formula	symmetry	system	theory	result
Rb2I3Br3	Pmn21	start: HSE06	G₀W₀@HSE06 (with r2SCAN's spin-orbit coupling added)	least direct gap by G0W0 from HSE06 with spin-orbit coupling 3.96 eV; excess of the least direct gap over the band gap by G0W0 from HSE06 with spin-orbit coupling 0.00 eV
CuZnS4	P2_1/c, No. 14	-	r2SCAN+rVV10	energy of formation -0.36 eV/atom
Bi2Mn4Se7	R3m, No. 160	-	r2SCAN+rVV10	largest atomic moment 4.37 μB; magnetisation 0.00 T; lead of parallel spins over the best other order -117 meV per magnetic atom
YInSe2	Amm2, No. 38	-	HSEsol	net moment 0.00 μB/atom